First-principles data

Sb_Ge in Li2PbGeCl6 (R3) (sublattice concentration 1/4) was studied in MACE-MPA-0 (machine-learned potential), where its substitutional energy equals 0.6 eV.

Within DFT-r2SCAN, Au_Ge (site 1 of 2) in germanium-III (sublattice concentration 1/48) is found to have a substitutional energy of 1.2 eV.